DFT results

When Ca2 O7 Sr1 Zr2 (I4/mmm) is calculated with r2SCAN+D3(BJ), the lowest optical phonon at the zone centre (negative if imaginary) is -121.2 cm⁻¹, the mean electronic relative permittivity is 4.012, the long-wavelength refractive index (mean over directions) is 2.003 and the birefringence (extraordinary less ordinary index) is 0.034.
We ran SevenNet-0 (machine-learned potential) on Cu1 Lu1 Y2 (P4/mmm) (remark: without LO-TO splitting) and found that its top optical phonon is 133 cm-1.
When Cu1 O8 Pt1 Ru2 (Immm) (-0.5% equibiaxial strain in (100)) is calculated with PET-OMat-S (machine-learned potential) (remark: without LO-TO splitting), the top optical phonon is 711 cm-1.
When Ba3 Ga4 Si4 Sr1 (P-6m2) (-0.75% uniaxial deformation along [0001]) is calculated with DFT-PBEsol, the computed band gap is 0.00 eV.